Calculated properties

We ran DFT (PBEsol) on a (100) slab of monoclinic silica [P21, #4] (4.3 Å thick film) and found that its ionisation energy is 8.4 eV. In the lab, SiO2 (amorphous) shows an ionisation energy of 9.4 eV.